Simulation summary

Crystal & Symmetry & Theory & Remark & Result \\
\hline
Ni$_3$Ir$_5$ & I-4m2 & DFT-PBEsol & - & volume 12.8 Å³/atom \\
ordered CrBr$_{3.5}$Cl$_{0.5}$ & Cm & DFT (r2SCAN) & doubtful: it includes the strain energy of another functional's geometry & ΔE$_f$ -0.95 eV atom⁻¹ \\